We ran r²SCAN on cleavage along the (011) plane of titanium disilicide in Cmcm (C49 structure, a < c < b, corrugated cleavage plane with the two sides interlocking by 0.40 Å, Si-terminated on both sides) (remark: this cut was chosen for its relaxed work, and a flat one may break fewer bonds) and found that its rigid separation energy (at a rigid opening of 0.15 Å) is 0.135 J/m², its rigid separation energy (at a rigid opening of 0.3 Å) is 0.469 J/m², its rigid separation energy (at a rigid opening of 0.45 Å) is 0.920 J/m², its rigid separation energy (at a rigid opening of 0.6 Å) is 1.420 J/m², its rigid separation energy (at a rigid opening of 0.8 Å) is 2.064 J/m² and its rigid separation energy (at a rigid opening of 1.05 Å) is 2.648 J/m².

When cleavage fracture on a (111) plane decorated with In_Cu substitutional defects in copper in Fm$\bar{3}$m (18.09 In atoms/nm² (1 per primitive in-plane cell), charge-neutral supercell, cleaved between atomic layers 2.06 Å apart) is calculated with r²SCAN, the rigid separation energy (at a rigid opening of 0.25 Å) is 0.101 J/m², the rigid separation energy (at a rigid opening of 0.38 Å) is 0.193 J/m², the rigid separation energy (at a rigid opening of 0.45 Å) is 0.244 J/m², the rigid separation energy (at a rigid opening of 0.65 Å) is 0.378 J/m², the rigid separation energy (at a rigid opening of 0.9 Å) is 0.522 J/m² and the rigid separation energy (at a rigid opening of 1.4 Å) is 0.742 J/m².

When cleavage along the (0001) plane of Ti$_{2}$AlC in P6$_{3}$/mmc (Mₙ₊₁AXₙ structure, interlayer cut at an interplanar distance of 2.28 Å, with Ti and Al terminations on the two faces) is calculated with r²SCAN (remark: r2SCAN probably overstates the clean faces' magnetism), the rigid separation energy (at a rigid opening of 0.15 Å) is 0.089 J/m², the rigid separation energy (at a rigid opening of 0.3 Å) is 0.313 J/m², the rigid separation energy (at a rigid opening of 0.45 Å) is 0.629 J/m², the rigid separation energy (at a rigid opening of 0.6 Å) is 0.999 J/m², the rigid separation energy (at a rigid opening of 0.8 Å) is 1.525 J/m² and the rigid separation energy (at a rigid opening of 0.87 Å) is 1.712 J/m².

We ran r²SCAN on cleavage on the (100) plane of RuO2 in P42/mnm (rutile-type structure, cut between atomic planes 0.50 Å apart, with O outermost on both sides) (remark: alternating moments, which are left out, would lower it) and found that its rigid separation energy (at a rigid opening of 0.15 Å) is 0.182 J/m², its rigid separation energy (at a rigid opening of 0.3 Å) is 0.611 J/m², its rigid separation energy (at a rigid opening of 0.45 Å) is 1.149 J/m², its rigid separation energy (at a rigid opening of 0.6 Å) is 1.704 J/m², its rigid separation energy (at a rigid opening of 0.8 Å) is 2.376 J/m² and its rigid separation energy (at a rigid opening of 1.05 Å) is 3.038 J/m².

When cleavage on the (110) plane of Pt2Si in I4/mmm (cut between atomic planes 1.39 Å apart, with Pt outermost on one side and Si on the other) is calculated with r²SCAN, the rigid separation energy (at a rigid opening of 0.15 Å) is 0.162 J/m², the rigid separation energy (at a rigid opening of 0.3 Å) is 0.549 J/m², the rigid separation energy (at a rigid opening of 0.38 Å) is 0.799 J/m², the rigid separation energy (at a rigid opening of 0.45 Å) is 1.018 J/m², the rigid separation energy (at a rigid opening of 0.6 Å) is 1.470 J/m² and the rigid separation energy (at a rigid opening of 0.8 Å) is 2.017 J/m².

We ran r²SCAN on cleavage on the (01-12) plane of Sc in P63/mmc (cut between atomic planes 1.29 Å apart) (remark: a lower, probably false magnetic state was set aside) and found that its rigid separation energy (at a rigid opening of 1.05 Å) is 0.901 J/m², its rigid separation energy (at a rigid opening of 1.4 Å) is 1.294 J/m², its rigid separation energy (at a rigid opening of 1.9 Å) is 1.776 J/m², its rigid separation energy (at a rigid opening of 2.6 Å) is 2.247 J/m², its rigid separation energy (at a rigid opening of 3.6 Å) is 2.594 J/m² and its rigid separation energy (rigidly separated, far apart) is 2.779 J/m².